transition-state theory on ωB97M-V//r²SCAN+rVV10 run on amorphous Si3N4 with 4.3 NH2 and 4.3 NH per nm², reaction N-H* + Hf(MeCp)2Me(OMe) → N-Hf(MeCp)2(OMe)* + CH4 (Hf(MeCp)2Me(OMe) = methoxo(methyl)bis(methylcyclopentadienyl)hafnium) at a full inhibitor layer of acetylacetone (enol) (bound by Hacac + NH2* → C5H7O2* + NH3; 3.4 per nm²), 1.16 nm² cell, gas at 10 Pa (remark: not checked against measurements; from a constrained structure, not a true saddle; its edge-sharing tetrahedra may be unusually reactive; one patch of a glass that a learned potential made; the final products' energy is unknown; the slab has a lower form; with estimated vibrations) finished: common logarithm of the net per-site reaction rate in s⁻¹ at 150 °C, competition from other reactions ignored = -88.5, common logarithm of the net per-site reaction rate in s⁻¹ at 250 °C, competition from other reactions ignored = -72.5, common logarithm of the net per-site reaction rate in s⁻¹ at 350 °C, competition from other reactions ignored = -61.6
transition-state theory on ωB97M-V//r²SCAN+rVV10 run on OH-terminated amorphous Al₂O₃ (7.2 OH nm⁻²), reaction [C4H10O3P]* + Mo(CO)6 → [C4H10O3P]Mo(CO)5* + CO at a full inhibitor layer of butylphosphonic acid (bound by BuPO3H2 + OH* → PC4H10O3* + H2O; 5.4 per nm²), less one molecule per cell,, surface cell area 1.11 nm², p = 10 Pa (remark: not checked against measurements; no saddle was found; one patch of a glass that a learned potential made; the products lie above the transition state; the reference layer relaxed to a lower form; the slab has a lower form; with estimated vibrations) finished: common logarithm of the net per-site reaction rate in s⁻¹ at 150 °C, competition from other reactions ignored = -13.0, common logarithm of the net per-site reaction rate in s⁻¹ at 250 °C, competition from other reactions ignored = -10.5, common logarithm of the net per-site reaction rate in s⁻¹ at 350 °C, competition from other reactions ignored = -8.8
transition-state theory on optB88-vdW//r²SCAN+rVV10 run on bare W(110), reaction [C2H3O2]* + HfCp2Cl2 → Cl* + [C2H3O2]Hf(C5H5)2Cl* (HfCp2Cl2 = dichlorobis(cyclopentadienyl)hafnium) at a full inhibitor layer of acetic acid (bound by AcOH → C2H3O2* + ½ H2; 7.4 per nm²), 1.48 nm² cell, gas at 10 Pa (remark: not checked against measurements; from a constrained structure, not a true saddle; the final products' energy is unknown; with estimated vibrations) finished: common logarithm of the net per-site reaction rate in s⁻¹ at 150 °C, competition from other reactions ignored = -59.7, common logarithm of the net per-site reaction rate in s⁻¹ at 250 °C, competition from other reactions ignored = -48.6, common logarithm of the net per-site reaction rate in s⁻¹ at 350 °C, competition from other reactions ignored = -41.1
transition-state theory on r²SCAN+rVV10 run on OH-terminated amorphous SiO₂ (4.1 OH nm⁻²), reaction O-H* + MoCl5 → O-MoCl4* + HCl at a full inhibitor layer of pivalic acid (bound by tBuCOOH + OH* → C5H9O2* + H2O; 2.8 per nm²), surface cell area 1.45 nm², p = 10 Pa (remark: not checked against measurements; one patch of a glass that a learned potential made; the slab has a lower form; with estimated vibrations) finished: common logarithm of the net per-site reaction rate in s⁻¹ at 250 °C, competition from other reactions ignored = -10.0, common logarithm of the net per-site reaction rate in s⁻¹ at 400 °C, competition from other reactions ignored = -7.9, common logarithm of the net per-site reaction rate in s⁻¹ at 550 °C, competition from other reactions ignored = -6.6
transition-state theory on rev-vdW-DF2//r²SCAN+rVV10 run on pristine TiN(100), reaction BuSH → SBu* + H* (by S-H scission, on the surface's metal atoms; BuSH = butanethiol), surface cell area 1.16 nm², p = 10 Pa (remark: this method missed its lab check on sticking probabilities; a structure isn't fully relaxed; assumes that the H is carried off) finished: common logarithm of the net per-site reaction rate in s⁻¹ at 150 °C, competition from other reactions ignored = 3.0, common logarithm of the net per-site reaction rate in s⁻¹ at 250 °C, competition from other reactions ignored = 2.4, common logarithm of the net per-site reaction rate in s⁻¹ at 350 °C, competition from other reactions ignored = 2.0, common logarithm of the net per-site reaction rate in s⁻¹ at 450 °C, competition from other reactions ignored = 1.8
transition-state theory on rev-vdW-DF2//r²SCAN+rVV10 run on clean Ru(0001) surface, reaction Ti(NMe2)4 → Ti(NMe2)3* + NMe2* (Ti(NMe2)4 = tetrakis(dimethylamido)titanium) at a full inhibitor layer of (dimethylamino)trimethylsilane (bound by SiMe3(NMe2) → SiC5H14N* + ½ H2; 1.9 per nm²), surface cell area 1.57 nm², p = 10 Pa (remark: not checked against measurements; from a constrained structure, not a true saddle; the inhibitors move aside, over an unknown barrier; the product can fall back, so it assumes a further step that takes 1 s; the top may be a constrained point on the way into the layer; with estimated vibrations) finished: common logarithm of the net per-site reaction rate in s⁻¹ at 150 °C, competition from other reactions ignored = -21.6, common logarithm of the net per-site reaction rate in s⁻¹ at 250 °C, competition from other reactions ignored = -21.4, common logarithm of the net per-site reaction rate in s⁻¹ at 350 °C, competition from other reactions ignored = -21.2
transition-state theory on HSE06-D3(BJ)//r²SCAN+rVV10 run on OH-terminated amorphous HfO₂ (6.7 OH nm⁻²), reaction [C4H9S]* + HfCp2Me2 → Me* + [C4H9S]Hf(C5H5)2Me (HfCp2Me2 = bis(cyclopentadienyl)dimethylhafnium) at a full inhibitor layer of butanethiol (bound by BuSH + OH* → C4H9S* + H2O; 3.3 per nm²), surface cell area 1.19 nm², p = 10 Pa (remark: not checked against measurements; an unconfirmed saddle; one patch of a glass that a learned potential made; the separated products may be too high; with estimated vibrations) finished: common logarithm of the net per-site reaction rate in s⁻¹ at 150 °C, competition from other reactions ignored = -9.7, common logarithm of the net per-site reaction rate in s⁻¹ at 250 °C, competition from other reactions ignored = -8.4, common logarithm of the net per-site reaction rate in s⁻¹ at 350 °C, competition from other reactions ignored = -7.5